## a-InGaZnO4 cooled at a rate of 270 × 10¹² K/s, O vacancy (charge +1; the missing O was bonded to 1 In and 3 Zn; nearest metals In at 1.6 Å, Zn at 1.9 Å, Zn at 2.3 Å, Zn at 2.4 Å and Ga at 3.6 Å)
LAK on r²SCAN geometries results
remark: not checked against measurements; a learned potential made the glass; this form is never the stable one in HSE06
rms width of the whole ESR spectrum from In, Ga and H hyperfine coupling: 216.3 mT
RMS field spread σB of the whole In, Ga and H EPR hyperfine pattern about its center of gravity (largest single-nucleus contribution excluded): 3.2 mT
normalized participation ratio of the spin density (~170-atom cell): 0.056